{"formula": "In4AlBP4As2", "sg": "P1", "xc": "hybrid DFT (HSE06)", "enthalpy of mixing ΔH_mix from the Cm end members In2BP2As and In2AlP2As [meV/atom]": 3.392}